{"compound": "MnP-type PdSi", "space_group": "Pnma", "system": "(010) surface, 13.8 Å film", "measured": "bulk PdSi (B31, Pnma): band gap = 0 eV (a metal, no gap)", "method": "DFT-PBEsol", "calculated bandgap energy [eV]": 0.00}
{"compound": "rutile GeO2", "space_group": "P42/mnm", "system": "(100) surface, 9.0 Å film", "method": "PBE+D3(BJ)", "remark": "doubtful: it includes the strain energy of another functional's geometry", "surface energy γ [J m⁻²]": 1.14}